Simulation summary

crystal	case	theory	remark	result
SiH2_ads on ruthenium (0001)	-	optB88-vdW//rev-vdW-DF2	the same calculation in rev-vdW-DF2 missed its lab check	formation energy relative to SiH4(g) and H2(g) -1.95 eV
adsorbed Mo(NH2)(PF3)3 on β-phase Mo2N(001) with a mixed Mo–N termination	-	r2SCAN+rVV10//rev-vdW-DF2	the same calculation in rev-vdW-DF2 missed its lab check	energy of formation from Mo(s), HF(g), PH3(g), NH3(g) and H2(g) -9.91 eV
CHNH2 adsorbed on Si-terminated ZrSi2(021) (axes c < a < b)	-	optB88-vdW//rev-vdW-DF2	the same calculation in rev-vdW-DF2 missed its lab check	formation energy w.r.t. CH4(g) + NH3(g) + H2(g) 0.68 eV
interstitial N2 molecule in 10:1:1 amorphous In-Ga-Zn oxide (ratio In:Ga:Zn)	at a site beside a void where it rests at charge 0 as an N2 molecule, with N bonded to no metal, and N bonded to Zn at 2.32 Å, Fermi level at the conduction band minimum, against N2 gas	DD-PBE0	a learned potential made the glass; not checked against measurements; without dispersion; one site in one model	E_form, charge state 0 1.99 eV
BN adsorbed on Ir(111)	-	rev-vdW-DF2	this method missed its lab check	formation energy w.r.t. BH3(g) + NH3(g) + H2(g) -0.58 eV
surface-bound C2 on IrSi (011) in the b < a < c axis setting, Si-terminated	-	RPBE//rev-vdW-DF2	the same calculation in rev-vdW-DF2 missed its lab check	formation energy relative to CH4(g) and H2(g) 4.87 eV
CH2CNHCH_ads on rhodium (111)	-	rev-vdW-DF2	this method missed its lab check	formation energy w.r.t. CH4(g) + NH3(g) + H2(g) 3.08 eV
Ni(CH2CCH2)Cp adsorbed on Ni-terminated δ-Ni2Si(100) (axes b < a < c)	-	RPBE//rev-vdW-DF2	the same calculation in rev-vdW-DF2 missed its lab check	reaction energy of formation from solid nickel, gaseous CH4 and gaseous H2 10.02 eV
amorphous InGaZnO4 (quenching rate = 270 K/ps) with one O atom replaced by N	at an O site originally bonded to Ga at 1.84 Å, Zn at 1.98 Å, Zn at 2.15 Å, In at 2.20 Å, Fermi level at the conduction band minimum, against ½N2 and ½O2	HSE06	a learned potential made the glass; not checked against measurements, and a related check on crystals missed; one site in one model	E_form, charge state +1 6.00 eV; E_form, charge state -1 3.69 eV
NH2 adsorbed on Mo(110) already carrying 7.1 F adatoms per square nanometre	1.12 nm² cell	optB88-vdW//rev-vdW-DF2	the same calculation in rev-vdW-DF2 missed its lab check on clean surfaces	formation energy relative to NH3(g) and H2(g) -1.01 eV; shift in adsorption energy vs. the clean surface (positive if weaker) 0.25 eV
CHCHCCHCO adsorbed on Cu(111)	-	rev-vdW-DF2	this method missed its lab check	formation energy w.r.t. CH4(g) + H2O(g) + H2(g) 7.97 eV
CHCC on the Si-terminated (111) surface of CoSi2 precovered with 8.1 O/nm²	1.12 nm² cell	r2SCAN+rVV10//rev-vdW-DF2	the same calculation in rev-vdW-DF2 missed its lab check on clean surfaces; the surface itself rearranges; the layer rearranges into a lower form than its reference; an adsorbed state may be short-lived; the layer has a lower arrangement that the search missed; the search may have missed a lower arrangement of the layer; may include a further rebuilding of the surface	formation energy relative to CH4(g) and H2(g) 3.89 eV; shift in adsorption energy vs. the clean surface (positive if weaker) -1.53 eV
H/NiAl(110) (Al/Ni termination, Cl precoverage 7.5 nm⁻²)	0.94 nm² cell	optB88-vdW//rev-vdW-DF2	the same calculation in rev-vdW-DF2 missed its lab check on clean surfaces	formation energy E_f with respect to gaseous H2 -0.30 eV; shift in adsorption energy vs. the clean surface (positive if weaker) -0.05 eV
MoF2 adsorbed on the (110) facet of Mo3Si with Si as the terminating layer	-	r2SCAN+rVV10//rev-vdW-DF2	the same calculation in rev-vdW-DF2 missed its lab check	reaction energy of formation from solid molybdenum, gaseous HF and gaseous H2 -1.21 eV
CH3C(CH2)CH2* on Si-terminated t-MoSi2(112)	-	RPBE//rev-vdW-DF2	the same calculation in rev-vdW-DF2 missed its lab check	formation energy relative to CH4(g) and H2(g) 3.74 eV
F on O's site in amorphous In-Zn oxide (In:Zn = 1:2)	at an O site originally bonded to Zn at 1.88 Å, Zn at 1.92 Å, Zn at 1.94 Å, Zn at 2.12 Å, Fermi level at the conduction band minimum, against ½F2 and ½O2	HSE06	a learned potential made the glass; not checked against measurements; one site in one model	E_form, charge state +1 -1.36 eV; E_form, charge state -1 1.17 eV